Simulation summary

Task: estimate the DFT (PBEsol) result for Mg2Sc4Pd3Zn3 (No. 44).
Answer: electronic density of states near the Fermi level (within about 0.4 eV) 0.586 states/eV per atom and energy relative to the composition-weighted average of Sc2PdZn and Mg2PdZn in their Fm-3m forms -24.39 meV atom⁻¹